First-principles data

Mn2RuPtSb2 [Pmn21] was studied in DFT-r2SCAN, where its N(E) within ~0.4 eV of EF equals 0.589 states/eV per atom, its near-EF spin polarization equals 3.48 % and its max. atomic spin moment ms equals 3.784 Bohr magnetons. Mg3Pb5S7Se [R3m] ((0001) biaxial strain, ε = +0.8%) was studied in PBE0, where its theoretical band gap equals 1.17 eV. As measured, TiZn3 (Pm-3m) has a = 3.958 Å (L1_2 (AuCu3 type)). Within DFT-PBE, L12 TiZn3 [Pm-3m] is found to have a unit-cell parameter a of 3.924 angstrom, a ρ of 6.708 g/cc and an average distance from each atom to its closest neighbor of 2.774 angstrom. Within DFT-PBEsol, CuPt-ordered AlGaAs2 is found to have an average volume per atom of 22.8 A^3/atom. Ni2CoPd [P4/mmm] was studied in DFT-PBE, where its N(E) within ~0.2 eV of EF equals 1.176 states/eV per atom, its mean carrier speed at the Fermi energy equals 2.916 10⁵ m/s, its near-EF spin polarization equals -68.18 % and its max. atomic spin moment ms equals 1.863 Bohr magnetons. Within optB88-vdW, cubic NbC is found to have a N(E) within ~0.2 eV of EF of 0.388 states/eV per atom and a mean carrier speed at the Fermi energy of 7.701 10⁵ m/s. Within HSE06@PBE, LuAl3O6 [R3] is found to have a theoretical lowest direct bandgap of 7.226 eV. Zn5HgS6 [P3m1] was studied in HSE06@PBE, where its theoretical band gap equals 2.04 eV. Within DFT (LDA), a sheet of TaWS4 (+1.5% biaxial strain in its plane) is found to have a work function φ of 6.22 eV. Within DFT-PBEsol, AuLi2AsTe4 [P-42m] is found to have an E_form of -0.22 eV per atom. Within HSE06@PBE, ZrSnS3Se [P3m1] ((0001) biaxial strain, ε = +1.5%) is found to have a theoretical lowest direct bandgap of 2.003 eV. HfSiO4 [Cmmm] (+1.5% strain applied along the [001] axis) was studied in HSE06@PBE, where its theoretical lowest direct bandgap equals 3.759 eV. Within DFT-PBEsol, InGaPSb [P3m1] is found to have a N(E) within ~0.2 eV of EF of 0.184 states/eV per atom and a mean carrier speed at the Fermi energy of 3.535 10⁵ m/s. Within PW91, Mn2STe [P3m1] (remark: not the ground state) is found to have a net magnetization of 2.39 μ_B/atom. Within DFT-PBE, Mn3Pt20P6 (manganese platinum phosphide) [Fm-3m] is found to have a theoretical gap between occupied and unoccupied bands at the sampled k-points (may overestimate the band gap, reported as 0 below 0.1 eV) of 0.00 eV. Within DFT-PBE, Co2HfSi2 (cobalt hafnium silicide) [I4/mmm] (at p = 16 GPa) is found to have a N(E) within ~0.2 eV of EF of 0.448 states/eV per atom. Within DFT-PBE, InGaAl8P10 (indium gallium aluminum phosphide) [Cm] is found to have a P-site bond length averaged over the 4 nearest neighbours of 2.404 angstrom. hexagonal InGaO3 [P63/mmc] (-1% biaxial strain in the (0001) plane) was studied in DFT-PBEsol, where its static dielectric constant ε0 equals 12.4. InGaScAlSe6 [R3] was studied in DFT-PBEsol, where its orientationally averaged effective hole mass (harmonic average) equals 0.726 m₀. Al3B5N8 [Pmm2] (at p = 0.5 GPa) was studied in GLLB-SC, where its effective mass of electrons equals 0.54 m₀. Within DFT-r2SCAN, BaSr2Pb3O9 [P4/mmm] (remark: doubtful) is found to have a N(E) within ~0.4 eV of EF of 0.067 states/eV per atom. Within WC, Ti4NbN5 (titanium niobium nitride) [C2/m] is found to have a N(E) within ~0.2 eV of EF of 0.429 states/eV per atom. CrFeAlSb (chromium iron aluminum antimonide) [P21] (+2% strain applied along the [001] axis) was studied in DFT-r2SCAN, where its max. atomic spin moment ms equals 2.612 Bohr magnetons. Within DFT-PBEsol, thortveitite-type In2Ge2O7 (-0.5% strain applied along the [001] axis) (remark: without LO-TO splitting) is found to have a highest Γ-point phonon frequency of 981 cm-1.